Computed values

| Crystal | Case | Method | Remark | Result |
|---|---|---|---|---|
| V_O with added N near the a-SiO₂/a-InGaZnO₄ interface | 1.3 Å into the amorphous InGaZnO4 from interface 1 | TASK | one site in one model; shallow levels aren't counted; the passivant doesn't stay bonded at the defect; includes a wider rearrangement of the stack; a more oxidized form may be more stable | stable charge with the Fermi level at the VBM of amorphous InGaZnO4 5 e |
| V_O with added N near the a-Al₂O₃/a-InGaZnO₄ interface | 2.4 Å into the amorphous InGaZnO4 from interface 1 | HSE | one site in one model; shallow levels aren't counted; includes a wider rearrangement of the stack; a more oxidized form may be more stable | stable charge with the Fermi level at the VBM of amorphous InGaZnO4 5 e |
| substitutional carbon (C_O) near the interface in an amorphous HfO₂-on-InGaZnO₄ stack, both layers amorphous | 6.7 Å into the amorphous InGaZnO4 from interface 1 | TASK | one site in one model; shallow levels aren't counted; includes a wider rearrangement of the stack | stable charge with the Fermi level at the VBM of amorphous InGaZnO4 6 e; stable charge with the Fermi level at the CBM of amorphous InGaZnO4 2 e |